crystal  symmetry  system  functional  remark  result
PdPtGeSi  Pm  1 + 1 superlattice  WC  doubtful: it includes the strain energy of another functional's geometry  energy of formation -0.54 eV per atom
AlB2N3  P3m1, No. 156  -  HSE06@PBE  -  calculated band gap 4.48 eV
CoNiSi4  R-3m, No. 166  -  MACE-MPA-0 (machine-learned potential)  -  energy of formation -0.44 eV per atom
Al3Ga3P4As2  Cm, No. 8  1 + 1 superlattice  PBEsol+D3  -  volume 21.0 Å³ per atom
Al2Ga2P3As  Amm2, No. 38  1 + 1 superlattice  HSE06@PBE  -  calculated band gap 2.08 eV
SnSb  P6/mmm  1 + 1 superlattice  r²SCAN  -  density of states within about 0.4 eV of the Fermi level 0.513 states/eV per atom
Cs2Sn2IBr4Cl  P4/mmm  2 + 2 superlattice  PET-OMat-S (machine-learned potential)  -  energy of formation -1.36 eV per atom
Ge4S3Se4Te  P3m1, No. 156  -  r2SCAN+D3(BJ)  -  density of states within about 0.4 eV of the Fermi level 0.278 states/eV per atom
CsLaHfZrO6  Cm, No. 8  1 + 1 superlattice  PBE  -  energy of formation -3.14 eV per atom
VCo2Sn  Fm-3m  -  LDA  doubtful  density of states within about 0.4 eV of the Fermi level 1.132 states/eV per atom; spin polarisation near the Fermi level 23.74 %
hexagonal Co3N  -  -  PBE  -  net moment 0.67 μB per atom
SnS2  -  sheet  optB88-vdW  -  ionization potential 6.96 eV
TaNbCTe  Imm2, No. 44  -  PBEsol  doubtful: it includes the strain energy of another functional's geometry  energy of formation 0.00 eV per atom
Ga2SeS  -  sheet, two layers, parallel, S over Se  LDA  doubtful  electron affinity 4.14 eV
Pt2SeTe  -  sheet, two layers, parallel, Se over Pt  PBE+D3(BJ)  -  density of states within about 0.2 eV of the Fermi level 0.565 states/eV per atom; binding energy of the two layers 0.695 J/m²
NiSO  -  two-dimensional crystal  rev-vdW-DF2  doubtful  ionization potential 5.73 eV
HgZnSeS  P3m1, No. 156  -  PBEsol  doubtful: the gap is so narrow that the bands may be inverted  hole mass (harmonic mean over directions) 0.085 m_e
BeBrCl  Pbam  1 + 1 superlattice  PBE+D3(BJ)  -  density 2.805 g/cm³; mean distance to the nearest neighbour 2.081 Å; lattice constant a 5.397 Å; lattice constant b 10.22 Å; lattice constant c 5.337 Å; mean distance from Br to its 2 nearest neighbours 2.188 Å
TaNbSi2C4  P3m1, No. 156  2 + 2 superlattice  PET-OMAD-S (machine-learned potential)  -  volume 12.2 Å³ per atom
WTe2  -  two-dimensional crystal, two layers, turned 180°, Te over Te  LDA  -  ionization potential 4.96 eV
TaS2  -  two-dimensional crystal, two layers, turned 180°, S over S  PBE+D3(BJ)  -  density of states within about 0.2 eV of the Fermi level 0.748 states/eV per atom; binding energy of the two layers 0.364 J/m²
ZrWSn2Se4S4  C2/m  1 + 1 superlattice  r²SCAN  -  energy of formation -0.71 eV per atom
TaWCN  P3m1, No. 156  2 + 2 superlattice  PET-OMat-S (machine-learned potential)  -  volume 13.1 Å³ per atom
HfZrW2N4  P-6m2, No. 187  2 + 2 superlattice  PBEsol  -  energy of formation -1.10 eV per atom
ordered Ta0.5Nb0.5C  P-6m2, No. 187  -  LDA  -  density of states within about 0.4 eV of the Fermi level 0.763 states/eV per atom
Ga3SbPAs  Pmm2, No. 25  1 + 1 superlattice  PET-OMat-S (machine-learned potential)  -  shear modulus (Hill average) 35.70 GPa; Young's modulus (Hill average) 88.57 GPa; highest zone-centre vibration of the computed cell 324.9 cm⁻¹
ZrWSn2Se8  C2/m  -  PET-OMat-S (machine-learned potential)  -  volume 27.5 Å³ per atom
ordered W0.5Mo0.5Se2  P-6m2, No. 187  -  GFN1-xTB (tight binding)  -  volume 19.4 Å³ per atom
PdNiSiGe  Pm, No. 6  1 + 1 superlattice  PBE  -  density 7.629 g/cm³; mean distance to the nearest neighbour 2.397 Å; lattice constant a 5.521 Å; lattice constant b 3.484 Å; lattice constant c 6.016 Å; β of the conventional cell 90.28 °
WN  P63/mmc  -  PBE  -  density of states within about 0.4 eV of the Fermi level 0.425 states/eV per atom
Ge2SbBiSe5  -  sheet, two layers, turned 180°, Se over a deeper Se  HSE06  doubtful  electron affinity 4.64 eV
HfScV2Al4Sb4  C222  1 + 1 superlattice  r²SCAN  doubtful: it includes the strain energy of another functional's geometry  energy of formation -0.15 eV per atom